Calculations on a (010)-oriented cobalt phosphosulfide surface [P2_1/c, No. 14] (13.4 Å thick film) with DFT-r2SCAN yield a surface energy of 1.55 J/m2.
Calculations on a (11-20)-oriented Li2SrSe2 surface [P-3m1, No. 164] (6.4 Å thick film) with DFT-HSE06 yield a surface energy of 0.58 J/m2.
With r2SCAN+D3(BJ)-ATM, we obtain for a (100)-oriented CrB-type scandium monosilicide surface (9.9 Å thick film) a surface energy of 2.16 J/m2.
Calculations on the (010) surface of NaMoO3F [P21/m] (7.4 Å film) with PET-MAD-S 1.6 (machine-learned potential) yield a surface energy of 0.39 J/m2.
Calculations on a (11-20)-oriented PdNi3GeSi surface [P3m1, No. 156] (4.0 Å thick film) with DFT-HSE06 (remark: doubtful: it includes the strain energy of another functional's geometry) yield a surface energy of 1.68 J/m2.
With MS1, we obtain for a (001)-oriented Pd8GaGe2 surface [Immm, No. 71] (5.8 Å thick film) (remark: doubtful: it includes the strain energy of another functional's geometry) a surface energy of 1.46 J/m2.
With DFT-r2SCAN, we obtain for a (100)-oriented VSiSb surface [P4/nmm, No. 129] (7.0 Å thick film) a surface energy of 1.47 J/m2.
Calculations on a (100)-oriented LaCu2P2 surface [P4/nmm, No. 129] (6.3 Å thick film) with DFT-HSE06 (remark: doubtful: it includes the strain energy of another functional's geometry) yield a surface energy of 0.91 J/m2.
With DFT-r2SCAN, we obtain for the (100) surface of PtNi2 [C2/m] (7.7 Å film) a surface energy of 2.17 J/m2.
Calculations on a (100)-oriented Zr5Ru surface [C2/m, No. 12] (10.2 Å thick film) with r2SCAN+SOC (remark: doubtful: it includes the strain energy of another functional's geometry) yield a surface energy of 1.64 J/m2.
Calculations on a (110)-oriented BaIrIn2 surface [Cmcm, No. 63] (8.2 Å thick film) with PET-MAD-S 1.6 (machine-learned potential) yield a surface energy of 0.90 J/m2.
With DFT-HSE06, we obtain for a (001)-oriented SrYO surface [C2/m, No. 12] (7.8 Å thick film) (remark: doubtful: it includes the strain energy of another functional's geometry) a surface energy of 0.60 J/m2.